Compound	Symmetry	Case	Functional	Conduction band minimum below the vacuum level [eV]
Cs2SiH2F4(010) slab	C2/m, monoclinic	5.9 Å thin film	N12-SX	1.29